Within B3LYP-D4/C-PCM with no outer waters, aqueous-phase [V(NH3)(OH)(H2O)4]2+ (octahedral coordination, spin triplet) is found to have a V–N(NH3) distance of 2.121 angstrom, a V–OOH distance of 1.823 angstrom, a shortest V–O(aqua) bond length of 2.087 angstrom and a longest V–O(H2O) bond of 2.125 angstrom.